DFT results

Task: estimate the HSE06 result for bismuth on the tellurium site in a sheet of Hf3S5Te (1/4 substitution) (remark: doubtful).
Answer: calculated widest gap in the density of states around EF 0.453 eV

Task: estimate the SCAN result for zinc on the gallium site in ordered In0.75Ga0.25Se0.75S0.25 [#156] (1/4 substitution).
Answer: calculated widest gap in the density of states around EF 0.609 eV and calculated E_gap (HOMO-LUMO) 0.000 eV

Task: estimate the PBE0@PBE result for CdS [#119] ((001) biaxial strain, ε∥ = -0.5%).
Answer: calculated widest gap in the density of states around EF 2.596 eV and calculated E_gap (HOMO-LUMO) 2.596 eV
In experiments on unstrained CdS (P63mc), the band gap is 2.4 eV (bulk).

Task: estimate the r2SCAN+D3(BJ) result for MgZnGe2O6 [R3].
Answer: calculated widest gap in the density of states around EF 3.349 eV and calculated E_gap (HOMO-LUMO) 3.349 eV